InGeGaTe3 in No. 156 by HSEsol => electronic DOS in a window of about ±0.4 eV centered on the Fermi energy 0.333 states/eV per atom
IrCuAl2 in Cmme, Sn substituting for Al (12-fold site), 1 in 24 by DFT-PBEsol => electronic DOS in a window of about ±0.4 eV centered on the Fermi energy 0.144 states/eV per atom
Sb5Se8 in No. 216, S substitutional on Se (3-fold site), substituted fraction x = 1/32 by rev-vdW-DF2 (remark: doubtful: the cells may differ in a second way, such as a distortion that only some of them made, so their differences needn't come from the stated change) => electronic DOS in a window of about ±0.4 eV centered on the Fermi energy 0.223 states/eV per atom
K3Pt2O4 in No. 63, neutral vacancy on the Pt sublattice (site 2 of 2), 36-atom simulation cell by HISS (remark: doubtful: the average over energy may be far from the value at the Fermi level itself, and can even change the other way) => electronic DOS in a window of about ±0.4 eV centered on the Fermi energy 0.146 states/eV per atom
MgAu5Bi in No. 123, neutral vacancy on the Au sublattice (10-fold site), 28-atom simulation cell by DFT-r2SCAN => electronic DOS in a window of about ±0.4 eV centered on the Fermi energy 0.366 states/eV per atom
Ta2NbN3 in No. 174, W substitutional on Nb, substituted fraction x = 1/6 by DFT-PBEsol => electronic DOS in a window of about ±0.4 eV centered on the Fermi energy 0.178 states/eV per atom
Ti5Al11 in No. 99, neutral Ti on the Al site (site 1 of 7), 32-atom simulation cell by TM => electronic DOS in a window of about ±0.4 eV centered on the Fermi energy 0.544 states/eV per atom
TiTaNb6 in No. 38 by r2SCAN+rVV10 => electronic DOS in a window of about ±0.4 eV centered on the Fermi energy 1.357 states/eV per atom
Ag3Au5Al6 in Amm2 by DFT-PBEsol => electronic DOS in a window of about ±0.4 eV centered on the Fermi energy 0.209 states/eV per atom, energy relative to the composition-weighted average of Au4Al3 and Ag4Al3 in their I4/mmm forms -18.31 meV atom⁻¹
CaFeIrP2 in I-4m2, S substituting for P, 1 in 10 by DFT-r2SCAN => electronic DOS in a window of about ±0.4 eV centered on the Fermi energy 0.398 states/eV per atom
Sc6As3PS2 in No. 2 by DFT-HSE06 => electronic DOS in a window of about ±0.4 eV centered on the Fermi energy 0.246 states/eV per atom
SrMg8Ir4 in No. 139, neutral Mg on the Ir site, 52-atom simulation cell by DFT-r2SCAN => electronic DOS in a window of about ±0.4 eV centered on the Fermi energy 0.563 states/eV per atom
SmBi2O4Cl in No. 123, S substitutional on Cl, substituted fraction x = 1/4 by DFT-PBEsol => electronic DOS in a window of about ±0.4 eV centered on the Fermi energy 0.703 states/eV per atom, spin polarisation of the electronic states near the Fermi level 95.10 %, total magnetic moment per cell 19 μB, largest local magnetic moment (spin contribution) 4.864 μB
Ti2AlN in No. 194, Na substitutional on Al, substituted fraction x = 1/8 by rev-vdW-DF2 => electronic DOS in a window of about ±0.4 eV centered on the Fermi energy 0.535 states/eV per atom
NbNiSn in No. 194, In substitutional on Sn, substituted fraction x = 1/12 by DFT-HSE06 => electronic DOS in a window of about ±0.4 eV centered on the Fermi energy 0.429 states/eV per atom
Ru2PtGa3 in No. 123, neutral vacancy on the Pt sublattice, 24-atom simulation cell by r2SCAN+D3(BJ)-ATM+SOC => electronic DOS in a window of about ±0.4 eV centered on the Fermi energy 0.482 states/eV per atom
Ta2Si in I4/mcm, Bi substituting for Si, 1 in 8 by DFT-PBEsol => electronic DOS in a window of about ±0.4 eV centered on the Fermi energy 0.621 states/eV per atom
La2CoSi in No. 160, neutral vacancy on the Si sublattice, 28-atom simulation cell by DFT-PBEsol => electronic DOS in a window of about ±0.4 eV centered on the Fermi energy 1.171 states/eV per atom
VCrFeSi in F-43m by DFT-r2SCAN (remark: doubtful) => electronic DOS in a window of about ±0.4 eV centered on the Fermi energy 0.537 states/eV per atom, spin polarisation of the electronic states near the Fermi level -92.99 %, largest local magnetic moment (spin contribution) 1.176 μB
WP2 in C2/m, Ag substituting for W, 6.25% Ag by TM => electronic DOS in a window of about ±0.4 eV centered on the Fermi energy 0.345 states/eV per atom
Mg2YSnN in No. 123, neutral interstitial C atom, 30-atom simulation cell by DFT (LDA) => electronic DOS in a window of about ±0.4 eV centered on the Fermi energy 0.125 states/eV per atom
Hf2Pt2Se3Te5 in No. 8, Sb substitutional on Te (site 4 of 5), doped with 20% antimony by DFT-r2SCAN => electronic DOS in a window of about ±0.4 eV centered on the Fermi energy 0.230 states/eV per atom
Ni5GeSi in No. 123, Sn substitutional on Ge, substituted fraction x = 1/4 by DFT-r2SCAN => electronic DOS in a window of about ±0.4 eV centered on the Fermi energy 0.437 states/eV per atom
La8RuIrPt2 in No. 10, neutral native Ru interstitial, 24-atom simulation cell by SOGGA => electronic DOS in a window of about ±0.4 eV centered on the Fermi energy 0.885 states/eV per atom
RuNi3GeSi3 in No. 146 by DFT-PBEsol => electronic DOS in a window of about ±0.4 eV centered on the Fermi energy 0.336 states/eV per atom
Nb2WB6 in No. 166 by TPSS => electronic DOS in a window of about ±0.4 eV centered on the Fermi energy 0.379 states/eV per atom
Y2Pd5SiGe in No. 99 by DFT-r2SCAN => electronic DOS in a window of about ±0.4 eV centered on the Fermi energy 0.340 states/eV per atom, energy relative to the composition-weighted average of Y2Pd5Si2 and Y2Pd5Ge2 in their P4/mmm forms -1.657 meV atom⁻¹
MoN in Pm-3m, O substituting for N, 1 in 12 by DFT-r2SCAN => electronic DOS in a window of about ±0.4 eV centered on the Fermi energy 0.363 states/eV per atom
Ca2Ru3CoGe4 in No. 115, Os substitutional on Ru (site 1 of 3), substituted fraction x = 1/9 by DFT-r2SCAN => electronic DOS in a window of about ±0.4 eV centered on the Fermi energy 0.536 states/eV per atom
RhCu2Zn5 in No. 12, neutral Rh on the Zn site (next to 4 Cu, 2 Rh and 6 Zn), 32-atom simulation cell by DFT-PBEsol => electronic DOS in a window of about ±0.4 eV centered on the Fermi energy 0.314 states/eV per atom
Rb2NaHgF6 in Fm-3m by TASK (remark: doubtful: the average over energy may be far from the value at the Fermi level itself, and can even change the other way) => electronic DOS in a window of about ±0.4 eV centered on the Fermi energy 0.525 states/eV per atom
Sc2ZnAl3 in No. 25, neutral vacancy on the Zn sublattice, 36-atom simulation cell by DFT-HSE06 => electronic DOS in a window of about ±0.4 eV centered on the Fermi energy 0.420 states/eV per atom